Simulation summary

| Compound | Space group | Method | Average bond length from Cd to its 2 closest atoms [Å] |
|---|---|---|---|
| Cd2 Cl8 Pd1 Rb2 | #12 | r²SCAN | 2.475 |